DFT results

crystal, symmetry, system, theory, remark, result
Bi2AlGaO6, Cm, -, DFT-PBEsol, -, atomic volume 12 Å^3/atom
InNiF6, "R-3, no. 148", uniaxial strain ε = +1.5% along [0001], DFT-r2SCAN, doubtful: two programs disagree under PBEsol, length of lattice vector a 5.036 angstrom
RbKAu2C4, "P-4m2, no. 115", -, optB88-vdW, -, average electron effective mass 0.30 m0
Hg5SSe4, "I-4m2, no. 119", -, SOGGA, -, enthalpy of formation -0.2 eV/atom